Calculated properties

According to r²SCAN, a (100) slab of Rh<sub>2</sub>FeGa (I4/mmm, no. 139) has a r²SCAN ΔE<sub>ads</sub>(O) of 0.39 eV. At the the study of a defect (r2SCAN+rVV10, against HSE06's band edges) level, Ag on Cd's site in CdSiP2 (I-42d) shows a ΔH<sub>f</sub> of the defect at E<sub>F</sub> = E<sub>VBM</sub> + E<sub>g</sub>/2 in its most favorable growth limit of 0.30 eV.